First-principles data

crystal, functional, computed minimum vertical band gap [eV]
ullmannite-type IrSbS, r²SCAN+D3(BJ), 1.881